{"formula": "ordered Sn0.5Ge0.5S", "sg": "Pmc21, No. 26", "case": "nanosheet, 2 monolayers", "xc": "rev-vdW-DF2", "remark": "doubtful", "ionization potential (IP) [eV]": 5.16}
{"formula": "Al3AsSb2", "sg": "Imm2", "case": "(010) surface, 6.4 Å film", "xc": "rSCAN", "ionization potential (IP) [eV]": 5.44}
{"formula": "AlBN2", "sg": "P3m1", "case": "(11-20) surface, 8.6 Å film", "xc": "PW91", "ionization potential (IP) [eV]": 5.15}
{"formula": "CsCNS", "case": "thin film exposing the (100) face, thickness ≈ 8 Å, Te substituted for the outermost S", "xc": "RPBE+D3", "ionization potential (IP) [eV]": 5.08}
{"formula": "3R-molybdenum(IV) telluride", "case": "nanosheet, 2 monolayers", "xc": "PBE0@PBE", "remark": "doubtful", "ionization potential (IP) [eV]": 5.30, "measured": "MoTe2 (P63/mmc): ionisation energy = 4.9 eV ((0001) face, photoemission)"}
{"formula": "ordered Ga0.4Al0.6As", "case": "thin film exposing the (100) face, ~8 Å thick ({110} of the parent cubic lattice)", "xc": "r²SCAN", "ionization potential (IP) [eV]": 5.49}
{"formula": "Sc2AlN3 (10-10) surface", "sg": "P-3m1, No. 164", "case": "13.4 Å thick layer", "xc": "MS2", "ionization potential (IP) [eV]": 3.96}
{"formula": "2H-copper aluminum dioxide (11-20) surface", "sg": "P63/mmc, No. 194", "case": "7.1 Å thick layer", "xc": "HSE06", "ionization potential (IP) [eV]": 5.54}
{"formula": "Hf2ZrSe2S4", "case": "sheet", "xc": "r²SCAN", "ionization potential (IP) [eV]": 6.18}
{"formula": "bismuth monophosphide (BiP)", "sg": "R3m, No. 160", "case": "(11-20) slab, 6.1 Å thick layer", "xc": "PBEsol", "ionization potential (IP) [eV]": 4.60}
{"formula": "2H-WSSe", "case": "nanosheet, 1L", "xc": "r2SCAN+rVV10", "remark": "doubtful", "ionization potential (IP) [eV]": 5.96}
{"formula": "zinc-blende cadmium(II) selenide (110) surface", "sg": "F-43m, No. 216", "case": "4.3 Å thick layer", "xc": "PBE+D4", "ionization potential (IP) [eV]": 5.80, "measured": "CdSe (phase not stated): ionisation energy = 6.62 eV (single crystal, (110) face, 1x1 surface)"}
{"formula": "Cd5HgS6 (010) surface", "sg": "Cm, No. 8", "case": "12.6 Å thick layer", "xc": "r²SCAN", "ionization potential (IP) [eV]": 6.10}
{"formula": "monoclinic InSe", "sg": "C2/m", "case": "sheet, 3 layers", "xc": "PBE+D3(BJ)", "ionization potential (IP) [eV]": 5.47}
{"formula": "BiSbS3", "sg": "Cm", "case": "sheet, 3 layers", "xc": "PBE+D3(BJ)", "remark": "doubtful", "ionization potential (IP) [eV]": 6.10}
{"formula": "hafnium(IV) oxide (HfO2)", "sg": "P42/nmc, No. 137", "case": "(100) slab, 8.9 Å thick layer", "xc": "PBE0@PBE", "ionization potential (IP) [eV]": 6.68}